DFT results

r2SCAN+rVV10 predicts that the reaction Zn-O + HBr → Zn-Br + H-O of one molecule with one Zn-O bond in InGaZnO₄ in the amorphous state (final (product) state at a representative Zn–O bond (2.01 Å), attacked Zn environment 4 O, leaving O environment 2 Zn + 2 In at 107°, 118° and 127° to the bond) (remark: a learned potential made the glass; other bonds change too; the molecule falls apart with no barrier) has a d(Zn–O) between the attacked and leaving atoms of 2.87 Å, a Zn(attacked)–Br(molecule) distance of 2.86 Å, a distance between the Br of the molecule and the transferred H of 2.12 Å and an O(leaving)–H(transferred) distance of 0.97 Å.